Q: What does an optimally tuned hybrid (PBE-based) give for La2O2(SO4) in C2/c?
A: The tuned share of exact exchange at short range is 23.9 % and the spread of the Wannier function that it's tuned on is 1.68 Å².

Task: estimate the an optimally tuned hybrid (PBE-based) result for SrSn₃S₄ in No. 8.
Answer: tuned share of exact exchange at short range 27.0 % and spread of the Wannier function that it's tuned on 2.17 Å²